First-principles data

[HSE06 hybrid DFT] 2H-MoS2 (P63/mmc), (Se_S–Cl_S) defect complex (remark: Cl_S–Se_S(0) has its parts in two layers): complex binding energy (n-type limit, E_F = E_c, positive if bound) = -0.01 eV, complex binding energy (neutral pair from neutral constituents, positive if bound) = -0.01 eV
[r2SCAN meta-GGA] zinc telluride ZnTe, (Cl_Te–Cl_Te) defect complex (remark: the host may rearrange around Cl_Te–Cl_Te(0); the host may rearrange around Cl_Te–Cl_Te(-2)): (-2/0) CTL above the VBM = 1.78 eV
[r2SCAN+U] magnesium vanadium oxide MgV4O8 (C2): formation energy = -2.52 eV per atom
[r2SCAN meta-GGA] Nb1.5Bi0.5O5 (C2/c), statistically disordered mixed crystal: average first-neighbour Nb–O interatomic distance = 2.01 Å, average first-neighbour Bi–O interatomic distance = 2.10 Å
[HSE06 hybrid DFT] C8H6Br2CdN4 (011) surface (Cmcm), 2 H termination above 4 H, from the bulk band edges: electron affinity (EA) = 4.13 eV
[r2SCAN meta-GGA] NbNiP2 (Pnma): formation energy = -0.80 eV per atom
[r2SCAN+rVV10] F2 H5 In1 N2 (P21/c): interlayer spacing in the crystal = 5.40 Å, shortest interatomic distance between layers = 1.99 Å
[r2SCAN meta-GGA] As2 Bi1 O8 Y1 (110) surface (I-4m2), 2 O termination above YAs and, on the other side, 2 O termination above BiAs: mean specific surface energy = 0.83 J m-2, average isotropic surface stress (positive = tensile) = 1.6 N/m
[r2SCAN with HSE06 band edges] TiO2(B), O_i defect, at the allowed chemical potentials that minimize its formation energy: E_f(q = +3, E_F = E_VBM) = -1.37 eV, E_f(q = +2, E_F = E_VBM) = -0.61 eV, E_f(q = +1, E_F = E_VBM) = 0.78 eV, E_f(q = 0, E_F = E_VBM) = 2.40 eV, E_f(q = -1, E_F = E_VBM) = 5.81 eV, E_f(q = -2, E_F = E_VBM) = 7.99 eV
[HSE06 hybrid DFT] Ba1 Ge4 O9 (10-11) surface (P321), a half layer of O termination above Ge2O3, from the bulk band edges: electron affinity (EA) = 3.49 eV
[r2SCAN meta-GGA] TiW intermetallic (Pmmn), (010) face, TiW termination above TiW: E_surf = 2.61 J m-2
[r2SCAN with HSE06 band edges] Ag10 O13 Si4 (P-1), P_Si defect, 2i site at (0.07, 0.97, 0.25): (0/+1) CTL above the VBM = 1.58 eV, (0/+1) CTL below the CBM = 0.05 eV
[r2SCAN+U] Fe2 O14 P4 Sr1 (001) surface (P-1), a half layer of SrFe termination above O: local magnetic moment of the topmost Fe atoms = 3.82 Bohr magnetons
[r2SCAN+rVV10 with HSE06 band edges] CsK2Sb (Fm-3m), Cs on K's site, in the growth that favours it most: formation energy with the Fermi level at midgap = 0.09 eV
[r2SCAN meta-GGA] Co3Ni7 (C2/m), (11-2) surface, ending in Co3Ni7 over Co3Ni7: E_surf = 2.18 J m-2
[r2SCAN+rVV10] emplectite (BiCuS2), (001) face, S termination above Cu: Δz of surface S (positive away from the slab center) = 0.14 Å